Calculated properties

formula, space group, functional, remark, enthalpy of mixing ΔH_mix from the I4/mmm end members SrNi₂Si₂N and SrZn₂Si₂N [meV per atom]
SrZnNiSi2N, F222, DFT-LDA, doubtful: it includes the strain energy of another functional's geometry, 16.6
N₂NiSi₄Sr₂Zn₃, C222, DFT-LDA, doubtful: it includes the strain energy of another functional's geometry, -18.37